Calculated properties

PtSi₂(010) surface (space group Pnnm, No. 58), d_slab = 12.0 Å by DFT (r2SCAN) -> specific surface energy 1.5 J/m^2
Al4P3As (space group P3m1), (11-20) surface, 9.7 Å film by DFT-PBEsol -> specific surface energy 0.8 J/m^2
ZnSi₂O₅(001) surface (space group Cmcm, No. 63), d_slab = 9.7 Å by MACE-MPA-0+D3(BJ) (machine-learned potential) -> specific surface energy 0.8 J/m^2
Pd₃Au₃Ag(10-10) surface (space group P6₃/m, No. 176), d_slab = 12.9 Å by DFT (r2SCAN) -> specific surface energy 1.3 J/m^2
CuGeP₂(110) surface (space group I-42d, No. 122), d_slab = 5.6 Å by r2SCAN+D3(BJ) -> specific surface energy 1.2 J/m^2
MgGa₅(110) surface (space group C2/m, No. 12), d_slab = 11.0 Å by hybrid DFT (HSE06) (remark: doubtful: it includes the strain energy of another functional's geometry) -> specific surface energy 0.6 J/m^2
HfZrO (space group P3m1), (11-20) surface, 6.5 Å film by hybrid DFT (HSE06) (remark: doubtful: it includes the strain energy of another functional's geometry) -> specific surface energy 2.1 J/m^2
Cs₂SnCl₃Br(100) surface (space group I4mm, No. 107), d_slab = 5.5 Å by hybrid DFT (HSE06) -> specific surface energy 0.1 J/m^2